DFT results

At the r²SCAN+rVV10 level, the reaction Ti-O + HCl → Ti-Cl + H-O of one molecule with one Ti-O bond in a-SrTiO3 (single bond site chosen for a low-lying transition state (Ti–O, 1.8 Å), Ti attacked with 5 O bonded, O leaving with 2 Ti and 1 Sr bonded at 95° and 143° to the bond, in the final (product) state) (remark: a learned potential made the glass; other bonds change too; the molecule falls apart with no barrier; the attacked bond doesn't fully break) shows a distance of the departing oxygen atom from the attacked titanium atom of 2.10 Å, a Ti(attacked)–Cl(molecule) distance of 2.84 Å, a distance between the Cl of the molecule and the transferred H of 2.57 Å and an O···H distance (leaving atom to transferred atom) of 0.98 Å.

At the HSE06//r²SCAN+rVV10 level, hydroxylated monoclinic ZrO2(001), with 7.5 bridging OH per nm², after replacing 3.7 OH per nm² by F (A = 1.07 nm² per surface cell) shows a change in vacuum level on surface modification, aligned to the potential in the slab interior of 0.74 eV.

According to r²SCAN ΔSCF on r²SCAN+rVV10 geometries, a Ti atom (in C6H18N3Ti; bonded to 3 N, and to Ta of the surface) of the adsorbed product of the step Ti(NMe2)4 → Ti(NMe2)3* + NMe2* on bare Ta(110) (coverage 0.81 per nm²) (remark: its lab check passed, but had no case like this; its calibration, in a metal, may not carry over; the product may have lower forms; less sure for a transition metal in a compound) has a Ti 2p3/2 core-level binding energy relative to E_F (calibrated against one experimental peak) of 454.40 eV.

At the r²SCAN+rVV10 level, the reaction C=C + HCl → C(Cl)-CH of one molecule with one C=C bond in C96H54 model of a-C:H at 36 at% H (representative 1.36 Å C=C bond, attacked C with 3 C neighbours, partner C with 3 C neighbours at 117° and 117° to the double bond) (remark: this method missed its lab check on reaction energies; the glass is a bond-switching model) shows an energy of the product minus that of the free molecule plus the empty glass of 1.25 eV.